Compound	Space group	System	Method	Remark	Result
Be1 Na1 Sb1	P6₃/mmc, No. 194	ε_biax = -0.8% in the (0001) plane	r2SCAN	-	strain energy per atom 1.689 meV/atom; average in-plane stress (tensile positive) -1.311 GPa
orthorhombic magnesium silicon nitride	Pna2₁, No. 33	[001], [010] shear strain component = +3.6%	MACE-MPA-0 (machine-learned potential)	-	strain energy per atom 5.086 meV/atom; τ_shear 4.173 GPa
S4 Ti1 Zr1	P3̄m1, No. 164	ε_biax = +2.4% in the (0001) plane	LDA	-	strain energy per atom 11.78 meV/atom; average in-plane stress (tensile positive) 3.997 GPa
Al2PAs	R3m	+3% biaxial strain in the (0001) plane, other dimensions held	MACE-MPA-0 (machine-learned potential)	-	strain energy per atom 25.08 meV/atom; average in-plane stress (tensile positive) 5.715 GPa
21R-SiC	R3m	+3.6% biaxial strain in the (0001) plane	EDIP (force field)	-	strain energy per atom 40.45 meV/atom; average in-plane stress (tensile positive) 16.60 GPa
Si7 Sn1	Pm, No. 6	ε_biax = -0.75% in the (100) plane	PET-OMat-S (machine-learned potential)	-	strain energy per atom 1.432 meV/atom; average in-plane stress (tensile positive) -1.393 GPa
zirconium titanate	I4̄m2, No. 119	ε_biax = +1% in the (001) plane	PBEsol	-	strain energy per atom 1.986 meV/atom; average in-plane stress (tensile positive) 2.631 GPa
Mo1 O6 Re1	Pmm2, No. 25	ε_[010] = -4.5%, uniaxial	PBEsol	doubtful	strain energy per atom 42.41 meV/atom
orthorhombic tridymite (silica)	C222₁, No. 20	ε_[100] = +0.75%, uniaxial	PET-MAD-S 1.6 (machine-learned potential)	-	strain energy per atom 0.135 meV/atom; uniaxial stress σ (positive in tension) 0.294 GPa
In1 K1 Se2	I4̄2d, No. 122	ε_biax = -1% in the (001) plane	PET-OMat-S (machine-learned potential)	-	strain energy per atom 0.713 meV/atom; average in-plane stress (tensile positive) -0.313 GPa
Ba1 O4 Ru1 Sr1	I4mm, No. 107	ε_biax = -1.5% in the (001) plane	SevenNet-0 (machine-learned potential)	-	strain energy per atom 3.030 meV/atom; average in-plane stress (tensile positive) -2.260 GPa
anatase titanium dioxide	I4₁/amd, No. 141	uniaxial ε_[110] = +1%, ε_⊥ = 0	PBE	-	strain energy per atom 0.885 meV/atom; uniaxial stress σ (positive in tension) 2.855 GPa
Hg4 Se1 Te3	P4̄3m, No. 215	ε_[111] = -3.6%, uniaxial	Stillinger-Weber (force field)	-	strain energy per atom 6.354 meV/atom; uniaxial stress σ (positive in tension) -1.689 GPa
O2 Ru1 S2 Sr2	Imm2, No. 44	ε_biax = +1% in the (001) plane	r2SCAN	-	strain energy per atom 2.138 meV/atom; average in-plane stress (tensile positive) 2.002 GPa
Hf2 O6 Pb1 Sr1	Pmm2, No. 25	[010], [100] shear strain component = +0.75%	SevenNet-l3i5 (machine-learned potential)	-	strain energy per atom 0.191 meV/atom; τ_shear 0.565 GPa
cubic diamond (carbon)	-	+1% (111) biaxial strain, out-of-plane dimension fixed	non-SCC DFTB (tight binding)	-	strain energy per atom 4.710 meV/atom; average in-plane stress (tensile positive) 12.93 GPa
epsilon-FeSi	P213	+1% biaxial strain in the (111) plane	PET-MAD-S 1.6 (machine-learned potential)	-	strain energy per atom 3.109 meV/atom; average in-plane stress (tensile positive) 4.503 GPa
Al4 As2 P1 Sb1	Pm, No. 6	-2.25% (010) biaxial strain, out-of-plane dimension fixed	PET-OMAD-S (machine-learned potential)	-	strain energy per atom 12.29 meV/atom; average in-plane stress (tensile positive) -3.860 GPa
Bi1 Cl2 Cu1 S1	Cmcm, No. 63	ε_[100] = -2%, uniaxial	PBE+D3(BJ)	-	strain energy per atom 1.221 meV/atom; uniaxial stress σ (positive in tension) -0.843 GPa
rhombohedral potassium niobate	-	ε_biax = -0.8% in the (0001) plane	PBE	-	strain energy per atom 1.557 meV/atom; average in-plane stress (tensile positive) -2.077 GPa
Ti1 W1	Cmmm, No. 65	ε_biax = +0.8% in the (010) plane	EAM (force field)	-	strain energy per atom 2.423 meV/atom; average in-plane stress (tensile positive) 2.855 GPa
Al2 Ga1 N3	Cm, No. 8	ε_[100] = -3.6%, uniaxial	SevenNet-l3i5 (machine-learned potential)	-	strain energy per atom 12.61 meV/atom; uniaxial stress σ (positive in tension) -10.19 GPa
Hf1 S1 Se1	P3m1, No. 156	ε_biax = -1.5% in the (0001) plane	PBE+D3(BJ)	-	strain energy per atom 5.822 meV/atom; average in-plane stress (tensile positive) -2.460 GPa
Mn1 Re1 S4	P1̄, No. 2	uniaxial ε_[001] = -2.25%, ε_⊥ = 0	MACE-MPA-0+D3(BJ) (machine-learned potential)	-	strain energy per atom 5.264 meV/atom; uniaxial stress σ (positive in tension) -4.319 GPa